orthorhombic ordered MgSe0.125Te0.875 (Pmm2, orthorhombic), +3% [010] uniaxial strain
functional: HSE
lattice constant a: 4.531 Å
lattice constant b: 9.333 Å
lattice constant c: 12.50 Å
density: 3.666 g/cm³
mean distance to the nearest neighbour: 2.752 Å
shortest distance from Se to its first shell of neighbours: 2.629 Å

cubic FeIr3 (Pm-3m, cubic)
functional: MS-B86bl
density of states within about 0.2 eV of the Fermi level: 1.013 states/eV per atom
mean Fermi velocity: 3.652 10⁵ m/s
spin polarisation near the Fermi level: 34.01 %
largest spin moment on one atom: 3.016 μB

trigonal In2TiF6 (P-3m1, trigonal)
functional: GGA-PBEsol
remark: doubtful: the cell is unstable against strain in DFT
elastic constant C11: 26.94 GPa
elastic constant C12: 34.61 GPa
elastic constant C13: 16.28 GPa
elastic constant C33: 35.83 GPa
elastic constant C44: 11.48 GPa

tetragonal PdAuSi4 (P4/mmm, tetragonal)
functional: MS-B86bl
density of states within about 0.2 eV of the Fermi level: 0.463 states/eV per atom

C40 MoSi2
functional: WC
remark: doubtful: the gap is so narrow that the bands may be crossed or inverted
calculated band gap: 0.04 eV

stannite Cu2ZnGeS4 (I-42m)
functional: HSE
volume: 18.8 Å³ per atom

monoclinic Ba2Ag2ZrSe4S (Cm, monoclinic)
functional: MS0
volume: 26.4 Å³ per atom

orthorhombic CsCrS2 (Immm, orthorhombic), ferromagnetic (100) sheets with alternating magnetization
functional: r²SCAN
volume: 30.6 Å³ per atom

Ta2AsP (Imm2), Imm2 order with 33% unlike pairs
functional: GGA-PBEsol
density of states within about 0.4 eV of the Fermi level: 0.202 states/eV per atom
energy relative to the Imm2 order with 17% unlike pairs: -1.200 meV/atom

trigonal MnPdPtO6 (P-31c, trigonal), spin polarisation off
functional: GGA-PBEsol
remark: doubtful: it includes the strain energy of another functional's geometry
energy relative to the ferromagnetic start: 1433 meV per Mn atom

tetragonal CsSrBi (P4/nmm, tetragonal), P = 1 GPa
functional: PBEsol+D3(BJ)
mean electron mass: 0.17 electron masses

triclinic C14H16Cu2N8S4 (P-1, triclinic), P = 1.5 GPa
functional: PBEsol+SOC
net moment: 0.05 μB per atom

C4H8N10O8 (P-1), -3% biaxial strain in the (001) plane
functional: rVV10
remark: doubtful
mean electron mass: 5.15 electron masses

cubic CoNb (Pm-3m, cubic)
functional: GGA-PBEsol
calculated band gap: 0.00 eV

orthorhombic Fe2Ni (Immm, orthorhombic), -1% isotropic strain within the (010) plane
functional: BEEF-vdW
net moment: 1.92 μB per atom

hexagonal Ti3Co3Ge2Si (P-62m, hexagonal), -2% [11-20] uniaxial strain
functional: PET-OMat-S (machine-learned potential)
volume: 13.4 Å³ per atom

Si2GeSn (P2/m), +0.5% biaxial strain in the (010) plane
functional: r2SCAN-L
volume: 24.3 Å³ per atom

rhombohedral PtCo3Ni (R3m, rhombohedral), +0.75% [010] uniaxial strain
functional: HSEsol
volume: 12.3 Å³ per atom

C2Cl3N (P21/c), at 1.5 GPa
functional: HSE06+D3(BJ)
calculated band gap: 5.77 eV

triclinic ordered Cd0.25Hg0.25Zn0.5Te0.5Se0.5 (P1, triclinic)
functional: GGA-PBEsol
calculated band gap: 0.34 eV

orthorhombic Mo5Ge (Cmmm, orthorhombic)
functional: BEEF-vdW
volume: 15.6 Å³ per atom

Cs2InBr5 (P4/mmm)
functional: GGA-PBEsol
calculated smallest direct gap: 1.786 eV

monoclinic CaNb2S6 (C2/m, monoclinic), -1% [100] uniaxial strain
functional: HSE
volume: 24.3 Å³ per atom

ZnCu2SiTe3S (Pc)
functional: M06-SX
onset of strong absorption (10 per μm): 2.813 eV
reflectance at 589 nm: 28.34 %
refractive index at 589 nm: 3.264
extinction coefficient at 589 nm: 0.195
refractive index at 193 nm: 2.231
extinction coefficient at 193 nm: 2.228

cubic TiIr4Cu (F-43m, cubic)
functional: HSE
density of states within about 0.2 eV of the Fermi level: 0.779 states/eV per atom

SrPd2AsP3 (Imm2), -0.8% biaxial strain in the (010) plane
functional: HSE12s
volume: 19.9 Å³ per atom

tetragonal LuInSn2 (P4/nmm, tetragonal)
functional: GGA-PBEsol
volume: 23.9 Å³ per atom

monoclinic BiNbO4 (C2/c, monoclinic), -0.75% isotropic strain within the (010) plane
functional: HSE
longest distance from O to its first shell of neighbours: 1.917 Å
strain normal to the (010) plane: 0.690 %

tetragonal BaLaFeRuO6 (P-421m, tetragonal)
functional: GGA-PBEsol
density of states within about 0.4 eV of the Fermi level: 0.444 states/eV per atom
spin polarisation near the Fermi level: -40.64 %
largest spin moment on one atom: 3.098 μB
energy relative to the I-4 order: -19.60 meV/atom

rhombohedral ordered Hg0.25Cd0.75S0.5Se0.5 (R3m, rhombohedral)
functional: TASK
hole mass (harmonic mean over directions): 0.307 m_e

SbN9 (R-3), at 0.5 GPa
functional: rev-vdW-DF2
onset of strong absorption (10 per μm): 3.304 eV
reflectance at 589 nm: 19.49 %
refractive index at 589 nm: 2.581
extinction coefficient at 589 nm: 0.000
refractive index at 193 nm: 0.983
extinction coefficient at 193 nm: 2.009

monoclinic Ag5Zn3 (P2/m, monoclinic)
functional: HSE03
calculated band gap: 0.00 eV